## Ba5H18K2Mg3 (R-3m)
r²SCAN results
magnetic moment: 0.00 Bohr magnetons per atom

## BaB2O4 (BBO) (Pbcn)
r²SCAN results
magnetic moment: 0.00 Bohr magnetons per atom

## Nb2InC (Cmcm)
r²SCAN results
magnetic moment: 0.00 Bohr magnetons per atom

## Fe2Hg3Mn2Rh5 (Pmm2)
r²SCAN results
remark: the magnetic order is undecided
magnetic moment: 1.52 Bohr magnetons per atom

## AlInP2 (Pna21)
HSEsol results
magnetic moment: 0.00 Bohr magnetons per atom

## B2SSe (Cm)
HSE results
magnetic moment: 0.00 Bohr magnetons per atom

## HgMo2O7 (Cmc21)
r²SCAN+D4 results
magnetic moment: 0.00 Bohr magnetons per atom

## Fe8Se18Sn (P21)
r²SCAN+rVV10 results
magnetic moment: 0.00 Bohr magnetons per atom

## AuGa20O48Y11 (C2)
r²SCANh results
magnetic moment: 0.00 Bohr magnetons per atom

## LiCaMnV2(PO4)3 (Cc)
r²SCAN+U results
magnetic moment: 0.00 Bohr magnetons per atom

## Ag2Cd2CsH4I8N (P222)
r²SCAN+rVV10 results
magnetic moment: 0.00 Bohr magnetons per atom

## Cu2O7W2 (P21/c)
r²SCAN results
magnetic moment: 0.00 Bohr magnetons per atom

## La2TaO4(PO4) (P21)
HSE results
magnetic moment: 0.00 Bohr magnetons per atom

## LaCeO2 (C2/m)
r²SCAN results
remark: the magnetic order is undecided
magnetic moment: 0.54 Bohr magnetons per atom

## AuCdZr (Pnma)
r²SCAN results
remark: the magnetic order is undecided
magnetic moment: 0.00 Bohr magnetons per atom

## B144O23Ru (P3m1)
r²SCAN results
magnetic moment: 0.00 Bohr magnetons per atom

## NaPd2Si2 (I4/mmm)
r²SCAN results
magnetic moment: 0.00 Bohr magnetons per atom

## CO3Tl (Cmcm)
GGA-PBEsol results
magnetic moment: 0.00 Bohr magnetons per atom

## Ca8Ge15O40Pt (P2)
r²SCANh results
magnetic moment: 0.00 Bohr magnetons per atom

## Re3Pt4 (P63/m)
r²SCAN results
magnetic moment: 0.00 Bohr magnetons per atom

## FeO16Sn3Ti4 (C2/m)
r²SCAN+U results
magnetic moment: 0.00 Bohr magnetons per atom

## AlCo3Si5 (C2/c)
r²SCAN results
magnetic moment: 0.00 Bohr magnetons per atom

## Ba3Bi4Br8I4Sr9 (C2/m)
HSE results
magnetic moment: 0.00 Bohr magnetons per atom

## WO3 (tungsten(VI) oxide) (P4/nmm)
HSE results
magnetic moment: 0.00 Bohr magnetons per atom